Computed values

We ran DFT-r2SCAN on Ti₆IrBi (space group Pm3̄, #200) ((001) in-plane biaxial strain of +1.5%) and found that its lowest optical phonon at the zone centre (negative if imaginary) is 90.70 cm⁻¹.